Computed values

At the ωB97M-V/SMD//B3LYP-D4 with 12 explicit outer waters level, the aqueous [Ru(C3H2O4)2(OH)(H2O)]²⁻ ion (octahedral, doublet, ligand bound by 4 carboxyl O; ligand, in any protonation state: malonate) shows a net intrinsic atomic orbital charge of the outer-sphere water molecules of -0.44 e.

At the ωB97M-V/SMD//B3LYP-D4 with 12 explicit outer waters level, aqueous [Bi(CH3N5)(OH)2(H2O)3]⁺ (octahedral, singlet, ligand bound by 1 ring N, protonated at ring N; ligand, in any protonation state: 5-aminotetrazolate) shows a net intrinsic atomic orbital charge of the outer-sphere water molecules of 0.09 e.

At the ωB97M-V/SMD//B3LYP-D4 with 12 explicit outer waters level, aqueous [Cd(C2H8N2)(OH)(H2O)3]⁺ (octahedral, singlet, ligand bound by 2 amine N; ligand, in any protonation state: ethylenediamine) shows a net intrinsic atomic orbital charge of the outer-sphere water molecules of 0.02 e.

At the ωB97M-V/SMD//B3LYP-D4 with 12 explicit outer waters level, aqueous [Bi(C10H12N2O8)(H2O)2]⁻ (dodecahedral, singlet, ligand bound by 2 amine N and 4 carboxyl O; ligand, in any protonation state: ethylenediaminetetraacetate) shows a net intrinsic atomic orbital charge of the outer-sphere water molecules of -0.39 e.

At the ωB97M-V/SMD//B3LYP-D4 with 12 explicit outer waters level, the aqueous species TiO(C4H6O5)(H2O)4²⁺ (octahedral, singlet, ligand bound by 1 carboxyl O, protonated at alcohol O and carboxyl O ×2; ligand, in any protonation state: L-malate) shows a net intrinsic atomic orbital charge of the outer-sphere water molecules of 0.74 e.

At the ωB97M-V/SMD//B3LYP-D4 with 12 explicit outer waters level, [La(NO3)(OH)(H2O)6]+ (solvent: water) (dodecahedral, singlet, ligand bound by 1 O; ligand, in any protonation state: nitrate) shows a net intrinsic atomic orbital charge of the outer-sphere water molecules of 0.24 e.

According to ωB97M-V/SMD//B3LYP-D4 with 12 explicit outer waters, the water-solvated [WO(C2H4NO2)(OH)2(H2O)] complex (octahedral, doublet, ligand bound by 1 amine N and 1 carboxyl O; ligand, in any protonation state: glycinate) has a net intrinsic atomic orbital charge of the outer-sphere water molecules of -0.01 e.

According to ωB97M-V/SMD//B3LYP-D4 with 12 explicit outer waters, aqueous [In(C6H4O2)3]³⁻ (octahedral, singlet, ligand bound by 6 phenolic O; ligand, in any protonation state: catecholate) has a net intrinsic atomic orbital charge of the outer-sphere water molecules of -0.72 e.